First-principles data

When N on O's site with added H near the interface of amorphous SiO2 on amorphous InGaZnO4 (1.3 Å into the amorphous InGaZnO4 from interface 1) is calculated with HISS (remark: one site in one model; shallow levels aren't counted; the passivant doesn't stay bonded at the defect; includes a wider rearrangement of the stack; a more oxidized form may be more stable), the stable charge with the Fermi level at the VBM of amorphous InGaZnO4 is 6 e and the stable charge with the Fermi level at the CBM of amorphous InGaZnO4 is 0.00 e.